Computed values

rev-vdW-DF2 predicts that the deposition of MoSi$_2$(s) from Mo(C$_6$H$_6$)$_2$(g) and 4 SiH$_2$I$_2$(g), releasing 2 C$_6$H$_6$(g), 2 SiI$_4$(g) and 4 H$_2$(g) (remark: this method missed its lab check, putting depositions too far uphill) has a reaction energy from total electronic energies of -3.27 eV, a ΔG at 200 °C with each gas at 1 bar of -4.70 eV, a ΔG at 300 °C with each gas at 1 bar of -4.98 eV and a ΔG at 400 °C with each gas at 1 bar of -5.26 eV.
r²SCAN+rVV10 predicts that an isolated (10-11)-oriented La$_2$O$_3$ film with 6 cation layers, taken from the hexagonal P-3m1 structure (indexed on a 3.9 × 3.9 × 6.1 Å cell, 2×1 cell, with 3 HF taken up on each face per 55 Å² cell) (remark: not checked against measurements) has a layer-averaged bond length for cation layer 1 (layer 1 outermost, both faces averaged) of 2.446 Å, a layer-averaged bond length for cation layer 2 (layer 1 outermost, both faces averaged) of 2.439 Å and a layer-averaged bond length for cation layer 3 (layer 1 outermost, both faces averaged) of 2.449 Å.
HSE06 band edges on the r²SCAN+rVV10 line-up gives ferroelectric orthorhombic (Pca2_1) Hf$_{0.5}$Zr$_{0.5}$O$_2$(111) sandwiched between short-circuited Pt(111) electrodes (6 cation planes thick, ordered alloy, fcc Pt strained to fit the film, abrupt single-domain model, polarization counted from cubic fluorite, with La in place of all the outermost cations and 1/2 O removed for each outermost cation at its top interface, polarized away from the top interface) (remark: this method missed its lab check) an n-type SBH (polarization away from the interface) of 3.77 eV, an electron barrier height for polarization directed toward the interface of 2.76 eV, a φ$_{Bp}$ at the interface where P points from the electrode into the film of 1.87 eV and a depth of the valence-band maximum below the electrode Fermi level (P toward the interface) of 2.89 eV.
r²SCAN ΔSCF gives an In atom (with a share of the trapped electrons; neighbours O at 2.15, 2.25, 2.27 and 2.55 Å; nearest metal Zn at 2.73 Å; 1.64 Å from the defect) at an O vacancy with one H 3.6 Å away (charge -1; as H on metal; the missing O was bonded to 4 Zn; the metals nearest to the vacant site are Zn at 1.6 Å, In at 1.6 Å, Zn at 1.9 Å, Zn at 3.3 Å and Zn at 3.5 Å) in In-Ga-Zn oxide (amorphous, 1:3:6 metal atomic ratio) (remark: not checked against measurements; a learned potential made the glass; metals trap two of the electrons, and in HSE06 such forms are almost never as stable as charge +1; without the cell's charged background, about 0.2 eV higher per unit of positive charge) an In 3d core-level shift (CLS) from the mean In binding energy in the pristine film of -0.16 eV.
HSE06-D3(BJ)//r²SCAN+rVV10 with a ωB97M-V cluster correction gives the etch step (*Ge)2(*GeI)GeI + H2O(g) + H2O(g) → (*Ge)2(*GeI)Ge(OH) + HI(g) + H2O(g) (H2O replacing I, with a second H2O as the proton's relay) on Ge(100)-(2×1):I with one I on each dimer atom (1.28 nm² cell) (remark: r2SCAN+rVV10 missed its lab check on barriers; the saddle covers only part of the step) an intrinsic activation energy (relative to the adsorbed reactant) of 1.11 eV, a transition-state energy vs. reactants at infinite separation of 0.51 eV, a reverse activation energy from an intermediate of 0.59 eV and a max_(i<j) (E$_j$ − E$_i$) along the reaction path, including desorption of 1.44 eV.
HSE06 on r²SCAN geometries gives an O atom (bonded to 1 In, 1 Ga and 1 Zn; to 3 Ga without the defect; 2.73 Å from the defect) at interstitial H (charge -1; as H on metal; nearest metals Ga at 1.5 Å, Ga at 2.6 Å, Ga at 2.8 Å, Ga at 3.4 Å and Zn at 3.4 Å) in In-Ga-Zn oxide (amorphous, 1:2:1 metal atomic ratio) (remark: such values missed their lab check; a learned potential made the glass; usually not the lowest form at this charge; includes a lasting rearrangement of the glass) a C_Q(¹⁷O) of -3.50 MHz.
HSE06 ΔSCF gives an added N atom (bonded to 2 H at 1.01 Å and 1 Si at 1.70 Å; 2.0 Å into the amorphous SiO2 from the interface) at a Si dangling bond (backed by two O and one Si) with added NH2 (charge 0; 1.7 Å into the amorphous SiO2 from the interface) in a stack of SiO2 on Si(110) (remark: atoms' shifts narrowly missed their lab check; one small model of the interface) a Si-VBM-referenced N 1s binding energy E$_b$ with single-line calibration to experiment of 397.41 eV.
r²SCAN predicts that zinc-doped GaP (F-43m) with a dopant concentration of 3.9×10²⁰ atoms/cm³ (1.56% of the gallium replaced) (periodic array of neutral dopants, at the undoped r2SCAN lattice, no spin-orbit coupling) (remark: the same calculation in HSE06 missed its lab check) has a computed change in E$_g$ on adding as many holes to the undoped host in jellium of 0.012 eV, an optical effective mass m*$_{opt}$ of the dopant-free host with as many holes and a uniform neutralizing background of 0.441 m_0 and an unscreened ħω_p (undoped host, same hole concentration in jellium) of 1.10 eV.
ωB97M-V//ωB97X-D3(BJ) gives the gas-phase dissociative ionization e⁻ + SiH2(NMe2) → SiH2 + NMe2⁺ (rearranged) + 2 e⁻ (remark: not checked against measurements) a thermochemical reaction threshold ΔE(0 K) of 8.62 eV.
transition-state theory on r²SCAN+rVV10 predicts that an individual Ge adatom on the (2×1) reconstruction of Si(100) with all dimer atoms singly H-terminated (remark: this method missed its lab check on barriers; the prefactor is assumed, and may be tenfold off) has a hopping rate per path in the easiest direction at 25 °C of 1.9e-07 s⁻¹, a hopping rate per path in the easiest direction at 100 °C of 0.0020 s⁻¹, a hopping rate per path in the easiest direction at 250 °C of 81 s⁻¹ and a hopping rate per path in the easiest direction at 400 °C of 32000 s⁻¹.
PBEsol gives the band of the Si-O stretch of OH bonded to Si (the lower in wavenumber of 2 such; 10 modes per cell) at the reacting site before the step O-H* + HfCl4 → O-HfCl3* + HCl on OH-terminated 4H-SiC(0001) (one OH per surface Si atom) (1.0 nm² cell) (remark: not checked against measurements; an idealized termination; rough, from few k-points) a sum of the two in-plane components of the infrared intensity per cell of 240 km/mol.
r²SCAN gives PtSi in Pnma (MnP-type structure, axes b < a < c, in tension along [100], other stresses relaxed) (remark: in r2SCAN the structure is unstable, or nearly so, even before it's strained) a stored elastic energy at 12.5% elongation of 79.1 meV atom⁻¹, a stored elastic energy at 13.8% elongation of 89.8 meV atom⁻¹ and a stored elastic energy at 15% elongation of 100.0 meV atom⁻¹.